First-principles data

Q: What does PBE give for Ti3GeS4O in P-6m2?
A: The cell volume per atom is 17.8 A^3/atom.